Compound, Space group, System, Theory, Remark, Energy of substitution [eV]
InGa3Se4, -, "Hg substituting for In in a sheet, 1 in 4", GGA-PBE, -, 1.41
Ti2HfCN2, P-3m1, "Ti-site Mo, 1-in-8 replacement", r²SCAN, -, 2.36
Al4As3Sb, Pmm2, "Te substituting for Sb, 1 in 4", GGA-PBEsol, -, 0.31
NaCl-type SnSe, -, "Sn-site Ga, 1-in-16 replacement", GGA-PBEsol, -, 0.29
SnC, P3m1, "N substituting for C (site 1 of 3), 1 in 12", GGA-PBE, -, 0.00
LaCrO3, R-3c, "Ga substituting for Cr, 1 in 8", LDA, doubtful: it includes the strain energy of another functional's geometry, 0.75
Mg3Zn3S5Se, P3m1, "Hg substituting for Zn (site 3 of 3), 1 in 9", PET-MAD-S 1.6+D3(BJ) (machine-learned potential), -, 1.54
demicheleite-(Cl) (BiSCl), Pnma, "S-site As, 1-in-8 replacement", PBE+D3, doubtful: it includes the strain energy of another functional's geometry, 1.96
NaZnAs, P4/nmm, "Zn-site Pb, 1-in-8 replacement", SevenNet-l3i5 (machine-learned potential), -, 1.23
Sn2SSe3, P3m1, "S-site P, 1-in-4 replacement", SevenNet-l3i5+D3(BJ) (machine-learned potential), -, 1.47
GeSi9C4, Cm, "Si-site As (site 4 of 9), 1-in-18 replacement", r²SCAN, -, 0.79
HgZnSeTe, R3m, "In substituting for Zn, 1 in 7", MACE-MPA-0 (machine-learned potential), -, 0.31